Simulation summary

- indium monoarsenide (InAs), (001)-cut slab, ~14 Å thick, outermost As replaced by Bi: PBE (remark: doubtful) D(E) averaged from about 0.2 eV below to about 0.2 eV above E_F 0.472 states/eV per atom
- yttrium niobium selenide YNbSe4 in #10, two-dimensional (2D) nanosheet, 2 monolayers: optB88-vdW (remark: doubtful) D(E) averaged from about 0.2 eV below to about 0.2 eV above E_F 0.166 states/eV per atom